First-principles data

Q: What does rVV10 give for the ordered TiSe₀.₅S₀.₅(100) surface (Imm2) (6.6 Å film)?
A: The ionization energy is 4.1 eV.

Q: What does PBE0@PBE give for the (010) surface of Al4P3As (Cm) (3.9 Å film)?
A: The ionization energy is 6.8 eV.

Task: estimate the GGA-PBE result for the aluminum nitride(110) surface (F4̄3m) (13.9 Å film).
Answer: ionization energy 5.6 eV
In experiments on AlN (P63mc), the ionisation energy is 9.5 eV (air-exposed epitaxial film, unchanged after sputter and anneal, synchrotron ARUPS).

Q: What does HSEsol give for a 2D sheet of boron phosphide (P6₃/mmc) (2 layers)?
A: The ionization energy is 5.5 eV.